{"formula": "ScNiZn4", "sg": "C2/m", "xc": "r2SCAN", "width of hyperbolic range [eV]": 0.00, "mean interband ε2 from 800 to 2500 nm": 46}
{"formula": "orthorhombic Pt5Pd2Sb", "sg": "Pbam", "xc": "r2SCAN", "width of hyperbolic range [eV]": 0.00, "mean interband ε2 from 800 to 2500 nm": 65}